DFT results

KCdB$_3$O$_6$ (C2/c) | r²SCAN | ⟨q$_{Bader}$⟩(K): 0.89 e | ⟨q$_{Bader}$⟩(Cd): 1.38 e | ⟨q$_{Bader}$⟩(B): 2.41 e | ⟨q$_{Bader}$⟩(O): -1.58 e
lanthanum rhodium platinum bromide (La$_4$RhPtBr$_2$) (P2/m) | r2SCAN+rVV10 | ⟨q$_{Bader}$⟩(La): 1.44 e | ⟨q$_{Bader}$⟩(Rh): -1.94 e | ⟨q$_{Bader}$⟩(Pt): -2.08 e | ⟨q$_{Bader}$⟩(Br): -0.86 e
La2Mn12GaGe11 (Cm) | r²SCAN | ⟨q$_{Bader}$⟩(La): 1.38 e | ⟨q$_{Bader}$⟩(Mn): 0.43 e | ⟨q$_{Bader}$⟩(Ga): -0.18 e | ⟨q$_{Bader}$⟩(Ge): -0.70 e
Sc$_5$PTe$_5$ (C2/m) | r2SCAN+rVV10 | ⟨q$_{Bader}$⟩(Sc): 1.63 e | ⟨q$_{Bader}$⟩(P): -1.95 e | ⟨q$_{Bader}$⟩(Te): -1.24 e
rubidium cerium protactinium sulfide (Rb$_4$Ce$_3$PaS$_8$) (R-3m) | r2SCAN+rVV10 | ⟨q$_{Bader}$⟩(Rb): 0.79 e | ⟨q$_{Bader}$⟩(Ce): 1.83 e | ⟨q$_{Bader}$⟩(Pa): 2.15 e | ⟨q$_{Bader}$⟩(S): -1.35 e
Ba2InSnS5 (Cmc21) | r2SCAN+rVV10 | ⟨q$_{Bader}$⟩(Ba): 1.50 e | ⟨q$_{Bader}$⟩(In): 1.26 e | ⟨q$_{Bader}$⟩(Sn): 1.34 e | ⟨q$_{Bader}$⟩(S): -1.12 e
yttrium aluminum telluride (Y$_5$Al$_2$Te) (I4/mcm) | r²SCAN | ⟨q$_{Bader}$⟩(Y): 1.22 e | ⟨q$_{Bader}$⟩(Al): -2.04 e | ⟨q$_{Bader}$⟩(Te): -1.82 e
potassium lead indium bromide (K$_2$PbInBr$_5$) (Cmc2$_1$) | r2SCAN+rVV10 | ⟨q$_{Bader}$⟩(K): 0.85 e | ⟨q$_{Bader}$⟩(Pb): 1.19 e | ⟨q$_{Bader}$⟩(In): 0.72 e | ⟨q$_{Bader}$⟩(Br): -0.72 e
scandium manganese phosphide (ScMn$_6$P$_4$) (P-6m2) | r²SCAN | ⟨q$_{Bader}$⟩(Sc): 1.61 e | ⟨q$_{Bader}$⟩(Mn): 0.58 e | ⟨q$_{Bader}$⟩(P): -1.27 e
Mo-Ru-Zn compound MoRu$_2$Zn (Fm-3m) | r²SCAN | ⟨q$_{Bader}$⟩(Mo): 0.85 e | ⟨q$_{Bader}$⟩(Ru): -0.58 e | ⟨q$_{Bader}$⟩(Zn): 0.30 e
lithium niobium oxide (Li$_8$Nb$_2$O$_9$) (P-1) | r²SCAN | ⟨q$_{Bader}$⟩(Li): 0.90 e | ⟨q$_{Bader}$⟩(Nb): 2.82 e | ⟨q$_{Bader}$⟩(O): -1.42 e
C24H16N8O12 (P-1) | r2SCAN+rVV10 | ⟨q$_{Bader}$⟩(C): 0.32 e | ⟨q$_{Bader}$⟩(H): 0.20 e | ⟨q$_{Bader}$⟩(O): -0.73 e | ⟨q$_{Bader}$⟩(N): -0.26 e